First-principles data

* surface-bound AlHCl on aluminum-terminated NiAl(100): rev-vdW-DF2 shortest adsorbate-surface Al-Al bond length 2.67 angstrom, shortest H–Al bond length between adsorbate and surface 1.70 angstrom, intramolecular Al–Cl bond length of the adsorbed species 2.13 angstrom, intramolecular Al–H bond length of the adsorbed species 1.79 angstrom
* AlCl adsorbed on Al-terminated Ni2Al3(10-11): rev-vdW-DF2 shortest adsorbate-surface Al-Al bond length 2.66 angstrom, intramolecular Al–Cl bond length of the adsorbed species 2.14 angstrom